{"formula": "WC-type hafnium monosulfide", "case": "+2.4% biaxial strain in the (11-20) plane", "xc": "PET-MAD-S 1.6 (machine-learned potential)", "E_strain [meV atom⁻¹]": 18.31, "average in-plane stress (tensile positive) [GPa]": 6.949}
{"formula": "PtSiS3", "sg": "C2/m", "xc": "rVV10", "ΔE_f [eV per atom]": -0.62}